1. P vacancy with added F near the interface of pseudomorphic In₀.₅Ga₀.₅As on InP(001), 2.3 Å into the InP from interface 1: TASK (remark: one site in one model; shallow levels aren't counted; includes a wider rearrangement of the stack) equilibrium charge state with EF = E_VBM of In₀.₅Ga₀.₅As 2 e, stable defect charge state at EF = EC of In₀.₅Ga₀.₅As 0.00 e